Rb2CaSn2Se4 (C2/m)
functional: r²SCAN+rVV10
field gradient Vzz (Rb): -3.63 ×10²¹ V/m²
field gradient's asymmetry (Rb): 0.50
quadrupole coupling size (Rb): 11.7 MHz
highest NQR line (Rb): 6.09 MHz
field gradient Vzz (Ca): 0.56 ×10²¹ V/m²
field gradient's asymmetry (Ca): 0.95